Calculated properties

cubic SrTiO3 (space group Pm-3m), As substituting for O, 1 in 24
functional: DFT-r2SCAN
remark: doubtful: the cell's symmetry or starting geometry may have kept it from a lower structure
doped-site bond distance d_avg, averaged over the 2 nearest neighbours: 2.283 Å
atomic volume change ΔΩ/Ω0: 5.017 %